Crystal, Functional, Remark, Δz of Ag from the topmost clean-surface atoms (positive outward) [Å], Ag displacement from the ideal lattice site [Å], Shortest d(Ag–Ti) [Å], Bader charge of the silver atom [e], Maximum host-atom displacement [Å]
substitutional Ag impurity at a lattice site 2.2 Å beneath the (0001) surface of Ti, rev-vdW-DF2, "magnetic, but relaxed without spin", -2.31, 0.15, 2.81, -1.47, 0.10